Computed values

Calculations on Rb2LiAgThO4 in No. 8 with r2SCAN meta-GGA (remark: doubtful: the cell and its end members may not have kept one structure) yield an enthalpy of mixing ΔH_mix from the C2/m end members Rb2Li2ThO4 and Rb2Ag2ThO4 of 22.74 meV atom⁻¹.